A surface Hf atom (bonded to 6 O, and to O of the adsorbate; 1.0 Å below the adsorbate-free surface's top heavy atom) beside the adsorbed product of the step O-Hf(C5H5)(NMe2)2* + H2O → O-Hf(C5H5)(NMe2)(OH)* + HNMe2 (earlier: HfCp(NMe2)3 binds at O-H and loses NMe2 as HNMe2) on hydroxylated monoclinic HfO$_2$(001) surface (7.6 bridging OH/nm²) (adsorbed at an areal density of 0.95/nm²) was studied in PBEsol ΔSCF on r2SCAN+rVV10 geometries (remark: its lab check passed, but had no case like this; its calibration, in a metal, may not carry over; the product may have lower forms; less sure for a transition metal in a compound), where its Hf 4f7/2 core-level binding energy (CLBE, from the surface's pre-adsorption vacuum level, aligned to one measured peak) equals 21.05 eV.